Crystal	Space group	Case	Functional	Remark	Result
Mg3Pb4S3Se4	R3m	neutral Pb vacancy (site 1 of 4), 42-atom cell	DFT (PBEsol)	doubtful: it relaxed to a cell whose proportions differ from the given one's by over 8%	calculated widest gap near the Fermi level 0.515 eV; calculated gap between filled and empty levels 0.000 eV
monoclinic Zn₆S₅Se	Pm	neutral Sᵢ, 24 atoms per supercell	hybrid DFT (HSE06)	-	calculated widest gap near the Fermi level 2.421 eV; calculated gap between filled and empty levels 2.421 eV
triclinic MgZn₅SeTe₅	P1	-	optPBE-vdW	-	calculated widest gap near the Fermi level 1.161 eV; calculated gap between filled and empty levels 1.161 eV
tetragonal LiAg₃Cl₄	I4̄2m	-	MACE-MPA-0+D3(BJ) (machine-learned potential)	without LO-TO splitting	highest zone-center phonon 350 cm⁻¹
tetragonal LaSc₂In₃	P4/mmm	Ti_Sc, site fraction 1/8	DFT (PBEsol)	-	lattice constant a 3.568 Å; lattice constant c 11.19 Å; mean distance from the doped site to its 14 nearest neighbours 3.238 Å; change in volume per atom -1.339 %
LaAs2	P21/c	(001) surface, 10.2 Å film	DFT (LDA)	-	ionization energy 3.6 eV
orthorhombic Ni₂InTe	Pbcm	neutral V_Te, 32 atoms per supercell	hybrid DFT (HSE06)	-	density of states within about 0.4 eV of the Fermi level 0.410 states/eV per atom
CaIrP	-	(100) surface slab, slab thickness of about 8 Å, surface indexed in the ordered cell	DFT (PBEsol)	-	lattice constant a 4.132 Å; lattice constant b 13.21 Å; mean distance to the nearest neighbour 2.466 Å; height between the outermost atoms 6.793 Å
trigonal CaMg₂PBi	P3m1	neutral V_Bi, 45-atom host supercell, chemical potentials taken from the elemental phases	MACE-MPA-0 (machine-learned potential)	-	formation energy 1.6 eV
monoclinic CaV₃O₈ (110)	C2/m	4.7 Å thick film	DFT (PBEsol)	-	electron affinity 5.6 eV
monoclinic Ba₃Hg₁₀In	C2/m	neutral In_Hg (11-fold site), 28 atoms per supercell	HSE12s	-	density of states within about 0.4 eV of the Fermi level 0.422 states/eV per atom
rhombohedral Sc₄Pd₂NiZn	R3̄m	Cd_Zn, site fraction 1/4	optB88-vdW	-	density of states within about 0.4 eV of the Fermi level 0.774 states/eV per atom
monoclinic Sn₂Ge₃S₂Se₃	Cm	-	MACE-MPA-0 (machine-learned potential)	-	lowest optical phonon at the zone centre (negative if imaginary) 42.46 cm⁻¹
trigonal Ba₃NbTi₂O₉	P3̄m1	-	DFT (r2SCAN)	-	lattice constant a 5.705 Å; lattice constant c 6.990 Å
trigonal Sn₅Te₇	P3̄m1	In_Sn (site 2 of 3), site fraction 1/15	SCAN+rVV10	doubtful: it includes the strain energy of another functional's geometry	substitution energy -0.3 eV
tetragonal Ta₃Au₂ (001)	I4/mmm	15.2 Å thick film	HSE03	-	calculated band gap 0.0 eV